formula, space group, system, method, remark, result
Cu3Ga2Y, "P63/mmc, #194", "(10-10)-oriented surface, 10.6 Å film", DFT-LDA, doubtful: it includes the strain energy of another functional's geometry, surface formation energy 2.03 J/m²
NiPd2, "I4/mmm, #139", "neutral nickel-site vacancy (V_Ni), 27-atom cell", r²SCAN, -, mean density of states in a window of roughly ±0.4 eV centred on E_F 0.995 states/eV per atom; electron spin polarization in an energy window around E_F -61.70 %; maximum local spin moment 1.127 μ_B
Ge7Y4, "P21, #4", "neutral germanium-site vacancy (V_Ge) (site 3 of 4), 44-atom cell, Y-rich", SOGGA, doubtful: it includes the strain energy of another functional's geometry, E_f -0.56 eV
CdS2TeZn2, "Imm2, #44", "bromine replacing tellurium (Br_Te), 1 in 5", HSE, "doubtful: a missing or small moment may come from starting with too little spin, or none", theoretical maximum bandgap in the neighbourhood of the Fermi energy 1.189 eV; theoretical E_gap (HOMO-LUMO) 0.000 eV